Calculated properties

DFT (r2SCAN) run on 4H-SiC [P63mc], Sc on Si's site next to interstitial F, 4H polytype, charge -2, on the Si site with 4 C at 1.88 to 1.89 Å (remark: such values missed their lab check) finished: C 1s EB(defective) − EB(pristine) in the initial-state picture for an atom 3.1 Å from the defect centre = -1.46 eV, initial-state Si 2p BE shift vs. pristine bulk (one atom at 3.1 Å from the defect center, lower-valued of 2 distinct environments there) = -0.98 eV, initial-state chemical shift of the silicon 2p binding energy, referenced to the perfect lattice, for the atom with the higher value of 2 distinct kinds lying 3.1 Å from the centre of the defect = -0.52 eV, ΔEB(C 1s) relative to the perfect crystal (initial state, mean of 2 atoms 3.3 Å from the defect centre) = -0.99 eV, ΔEB(Si 2p) relative to the perfect crystal (initial state, mean of 2 atoms 3.4 Å from the defect centre) = -1.13 eV
DFT (r2SCAN) run on diamond (carbon), B–Sn defect pair (B_C–Sn_C), net charge +1 e (remark: such values missed their lab check; one k-point can split like atoms by about 0.3 eV) finished: ΔEB(C 1s) relative to the perfect crystal (initial state, mean of 3 atoms 1.8 Å from the defect centre) = 0.78 eV, ΔEB(C 1s) relative to the perfect crystal (initial state, mean of 3 atoms 2.5 Å from the defect centre) = -0.37 eV, ΔEB(C 1s) relative to the perfect crystal (initial state, mean of 2 atoms 2.6 Å from the defect centre) = 0.91 eV, initial-state C 1s core-level binding energy shift relative to the pristine crystal, averaged over 2 atoms at 2.9 Å from the defect center (lower value of 2 inequivalent site types at that distance) = 0.76 eV, mean C 1s BE shift vs. defect-free bulk in the initial-state approximation (3 atoms 2.9 Å from the defect centre, higher-valued of 2 groups at this distance) = 1.44 eV, ΔEB(C 1s) relative to the perfect crystal (initial state, mean of 3 atoms 3.3 Å from the defect centre) = 1.00 eV